DFT results

Task: estimate the DFT (r2SCAN) result for Pd_Hf in Hf2S (space group P6_3/mmc, #194) (2.08% Pd).
Answer: density of electronic states g(E) within roughly 0.4 eV on either side of the Fermi level 0.380 states/eV per atom

Q: What does r2SCAN+SOC give for Pb_Bi in Ca2BiAs (space group P4/mmm, #123) (1 in 8)?
A: The substitutional energy is 0.22 eV.

Task: estimate the PET-OMat-S (machine-learned potential) result for P_S in NiRh2S4 (space group I4_1/amd, #141) (1 in 16).
Answer: substitutional energy 0.22 eV

Task: estimate the r2SCAN+D3(BJ) result for the (11-20) face of NaIBr2 (space group P6_3/mmc, #194) (9.2 Å film).
Answer: surface energy σ 0.18 J/m²

Task: estimate the hybrid DFT (HSE06) result for Sc4Pt2AgZn (space group R-3m, #166).
Answer: density of electronic states g(E) within roughly 0.2 eV on either side of the Fermi level 0.464 states/eV per atom

Task: estimate the r2SCAN+SOC result for the (001) face of Ca8Y (space group I4/mmm, #139) (10.9 Å film).
Answer: work function φ 2.79 eV

Q: What does MS0 give for Zr3PdPtNiAl3 (space group P-6, #174) (remark: doubtful: the cell and its end members may not have kept one structure)?
A: The Zr3Pt2NiAl3–Zr3Pd2NiAl3 mixing energy (P-62m endmembers as reference) is -1.450 meV atom⁻¹.

Q: What does PET-OMat-S (machine-learned potential) give for CoGe2 (space group Fm-3m, #225)?
A: The polycrystalline P-wave velocity is 5.023 km s⁻¹, the transverse elastic wave velocity in the polycrystal is 2.443 km s⁻¹ and the Debye temperature from elastic wave velocities is 330.9 K.

Q: What does rev-vdW-DF2 give for neutral V_W (site 1 of 3) in W3MoS3Te5 (space group P1, #1) (24-atom cell)?
A: The calculated HOMO-LUMO energy gap ΔE_HL is 0.000 eV.

Q: What does v2-sregTM give for a (110)-oriented film of Fe5CoNi4 (about 8 Å thick ({310} on the underlying tetragonal axes), with Mn for the outermost Fe)?
A: The density of electronic states g(E) within roughly 0.2 eV on either side of the Fermi level is 0.749 states/eV per atom, the degree of spin polarisation around E_F is -55.00 % and the highest spin moment of any atom is 3.888 Bohr magnetons.

Task: estimate the PBEsol+DMFT result for the (110) face of Sc3Rh2Al (space group P4/mmm, #123) (4.6 Å film).
Answer: highest long-lived on-site d-electron moment in the paramagnetic (PM) phase 0.000 Bohr magnetons, largest instantaneous d-shell magnetic moment 1.188 Bohr magnetons and quasiparticle mass enhancement 1.018

Q: What does AM05 give for a neutral Cl vacancy in Rb2AgBr3Cl (space group Amm2) (28-atom cell, from the pure elements)?
A: The formation energy is 1.11 eV.

Q: What does DFT (PBEsol) give for the (110) surface of Zr3Te (space group P4/mmm) (5.2 Å film)?
A: The work function φ is 3.82 eV.

Q: What does DFT (r2SCAN) give for Zr_Y in Y4ScSe4 (space group I4/m, #87) (1 in 16)?
A: The lattice constant a is 8.814 Å, the cell parameter along the c axis is 5.698 Å, the average nearest-neighbor distance at the 5-coordinate dopant site is 2.920 Å and the relative variation of the volume per atom is -0.669 %.

Q: What does r2SCAN+rVV10 give for the (11-20) face of Zr2C (space group R-3m, #166) (6.6 Å film)?
A: The density of electronic states g(E) within roughly 0.2 eV on either side of the Fermi level is 0.898 states/eV per atom.

Q: What does DFT-LDA give for La26As13Te11Br2 (space group P1, #1) (close pair)?
A: The density of electronic states g(E) within roughly 0.4 eV on either side of the Fermi level is 0.486 states/eV per atom.

Task: estimate the WC result for S_P (next to 3 Al and 1 In) in InAl5P6 (space group C222, #21) (1 in 12) (remark: doubtful: it includes the strain energy of another functional's geometry).
Answer: substitutional energy 0.16 eV

Q: What does DFT (r2SCAN) give for Zn4SiGe3O12 (space group P-1)?
A: The hole effective mass (harmonic mean over directions) is 2.749 m_e and the ZnGeO3–ZnSiO3 mixing energy (Pnma endmembers as reference) is 5.358 meV atom⁻¹.

Task: estimate the BEEF-vdW result for a (11-20)-oriented film of Sr2AsI (about 9 Å thick (on the ordered crystal's own axes)).
Answer: calculated E_g^dir 0.901 eV

Q: What does r2SCAN+D3(BJ) give for L12 NbRu3?
A: The enthalpy of formation is -0.15 eV atom⁻¹.

Q: What does r2SCAN+rVV10 give for ordered SiSe0.5S0.5 (space group P1, #1)?
A: The crystal density is 2.974 g/cm³, the avg. NN distance r_NN is 2.191 Å, the lattice constant a is 5.205 Å, the cell length b is 5.221 Å, the cell parameter along the c axis is 7.153 Å and the avg. distance from Se to its 2 NNs is 2.298 Å.

Q: What does DFT (PBEsol) give for RuIrCu3Al5 (space group Cm, #8)?
A: The enthalpy of formation is -0.43 eV atom⁻¹.

Q: What does hybrid DFT (HSE06) give for a neutral Al vacancy in In3AlSb4 (space group C2) (48-atom cell, from the pure elements) (remark: doubtful: it includes the strain energy of another functional's geometry)?
A: The formation energy is 3.21 eV.

Task: estimate the r2SCAN+D3(BJ) result for Zr2TiS6 (space group C2/m, #12).
Answer: atomic volume 21.6 Å³ per atom

Q: What does hybrid DFT (HSE06) give for FrRbSb3 (space group Fmmm, #69)?
A: The calculated widest band gap in the vicinity of the Fermi level is 0.522 eV and the calculated HOMO-LUMO energy gap ΔE_HL is 0.522 eV.

Task: estimate the optB88-vdW result for SrRuGe3 (space group P6_3/mmc, #194) (remark: doubtful: the average over energy may be far from the value at the Fermi level itself, and can even change the other way).
Answer: density of electronic states g(E) within roughly 0.4 eV on either side of the Fermi level 0.400 states/eV per atom

Task: estimate the DFT (r2SCAN) result for Ru2Si (space group Pnma).
Answer: lattice constant a 5.263 Å, cell length b 4.006 Å and cell parameter along the c axis 7.390 Å

Q: What does hybrid DFT (HSE06) give for Ti_Nb in Nb8Fe2PdSb4 (space group C2, #5) (1 in 16)?
A: The substitutional energy is -0.40 eV.

Q: What does MACE-MPA-0 (machine-learned potential) give for Ge_N in Al3NP2 (space group Imm2, #44) (1 in 9)?
A: The substitutional energy is 3.65 eV.

Q: What does SevenNet-l3i5 (machine-learned potential) give for Sb substituting for Ge (site 2 of 4) in SnSi2Ge3 (space group P-4m2) (1 in 12)?
A: The substitutional energy is 0.58 eV.

Q: What does DFT (r2SCAN) give for Cl substituting for Se (next to 1 Ti and 2 Zr) in ZrTiSe4 (space group P2/m) (1 in 16)?
A: The density of electronic states g(E) within roughly 0.4 eV on either side of the Fermi level is 0.367 states/eV per atom.

Task: estimate the DFT (PBEsol) result for Zr_Nb in NbVF6 (space group Fm-3m, #225) (1 in 4) (remark: not the ground state).
Answer: density of electronic states g(E) within roughly 0.4 eV on either side of the Fermi level 0.589 states/eV per atom, degree of spin polarisation around E_F -25.33 %, cell spin magnetic moment 8.997 Bohr magnetons and highest spin moment of any atom 2.117 Bohr magnetons